DFT results

Formula  Symmetry  Case  Method  Electronic density of states near the Fermi level (within about 0.2 eV) [states/eV per atom]
intermetallic Co<sub>6</sub>GaAl<sub>5</sub>  Cmmm  (010)-oriented surface, 12.0-Å-thick slab  LDA  0.541